DFT results

crystal & space group & system & theory & remark & result \\
\hline
Ca4P2Se & I-42d & - & r2SCAN & - & ΔE$_{f}$ -1.6 eV per atom \\
Ta2NiO4Se2 & Cmmm & - & r2SCAN+rVV10 & - & total magnetic moment per atom 0.0 μ_B/atom \\
InAl$_{3}$S$_{6}$ & P3$_{1}$ & - & the RPA on formation and cohesion (on r2SCAN's orbitals) & from fcc In & formation energy from exact exchange plus RPA correlation (EXX+RPA) -1.18 eV per atom \\
As$_{4}$Te$_{4}$ & P-1 & no spin & r2SCAN+rVV10 & - & average volume per atom 30 Å^3/atom \\
gamma-Fe$_{2}$SiO$_{4}$ & - & - & r2SCAN+U & - & magnetization 0.00 T; energy advantage of parallel spin alignment over the best alternative arrangement -10 meV per magnetic atom \\
LiAlCr$_{4}$O$_{6}$ & C222 & - & r2SCAN+U & - & calculated minimum direct energy gap 2.24 eV \\
LiZr$_{2}$S$_{3}$ & P6$_{3}$/mmc & - & r2SCAN & - & average volume per atom 18 Å^3/atom \\
ZnMnCrTe$_{3}$ & P1 & - & r2SCAN+rVV10 & - & largest atom-resolved magnetic moment 4.37 μB; magnetization 0.00 T; energy advantage of parallel spin alignment over the best alternative arrangement -41 meV per magnetic atom \\
Co7Zn & Fm-3m & - & a learned potential, on a structure that the potential relaxed and DFT didn't & - & MLIP-relaxed volume (no DFT relaxation) 11.13 Å^3/atom; formation energy from a machine-learning potential on its own relaxed structure without DFT relaxation 0.038 eV per atom; MLP-predicted formation energy with respect to competing phases for a structure relaxed by the MLP only, without DFT 59 meV per atom \\
CrBi$_{3}$As & P-1 & - & r2SCAN+rVV10 & - & total magnetic moment per atom 0.2 μ_B/atom \\
LaMg$_{2}$GaO$_{5}$ & I4/mcm & - & r2SCAN & - & volumetric mass density 5.38 g/cm3; formation energy with respect to competing phases 183 meV per atom; cohesive energy per atom 5.50 eV per atom \\
AlTiSe$_{3}$ & Pm & - & r2SCAN+rVV10 & - & volumetric mass density 4.55 g/cm3; formation energy with respect to competing phases 51 meV per atom; cohesive energy per atom 4.49 eV per atom \\
SrO$_{2}$ & P1 & - & r2SCAN & - & K$_{0}$ 66 GPa \\
SrCdInBi$_{2}$ & R-3m & - & r2SCAN & - & elastic shear modulus 17 GPa; modulus of elasticity in tension 45 GPa \\
In$_{2}$IrO$_{6}$ & P4$_{2}$/mnm & - & r2SCAN & - & total magnetic moment per atom 0.0 μ_B/atom \\
BaZrSe3 & Pnma & - & an optimally tuned hybrid (PBE-based, with a spin-orbit correction) & - & calculated smallest vertical gap minus fundamental gap at the optimally tuned hybrid level 0.00 eV \\
Ag$_{3}$ScZrTe$_{5}$ & C2/m & - & r2SCAN+rVV10 & - & ΔE$_{f}$ -0.6 eV per atom \\
GaAlTiO$_{5}$ & P2/c & no spin & r2SCAN+U & - & volumetric mass density 4.34 g/cm3 \\
Ru2CuSn & P63/mmc & - & r2SCAN & - & ΔE$_{f}$ 0.2 eV per atom \\
MgAl(PO4)F2 & Pna21 & - & HSE06 & - & calculated bandgap 8.1 eV \\
(SCl$_{3}$)(ICl$_{4}$) & P1 & - & HSE06+D3 & - & calculated minimum direct energy gap 3.06 eV; volumetric mass density 2.62 g/cm3; formation energy with respect to competing phases 19 meV per atom \\
LaNbO$_{3}$ & P-3 & - & r2SCAN & - & total magnetic moment per atom 0.0 μ_B/atom \\
Sr$_{3}$B$_{14}$F$_{6}$ & Cmcm & - & r2SCAN+rVV10 & - & total magnetic moment per atom 0.0 μ_B/atom \\
RuBi$_{2}$ & Pnnm & - & r2SCAN+rVV10 & - & volumetric mass density 12.11 g/cm3; cohesive energy per atom 3.87 eV per atom; DOS at the Fermi level 0.071 per eV per atom \\